* As1 Ba1 Pt3 (100) (Cmcm), 12.7 Å thick: r²SCAN mean nearest-neighbour distance 2.566 Å, distance between the top and bottom atomic planes of the slab 11.37 Å, minimum interatomic distance 2.356 Å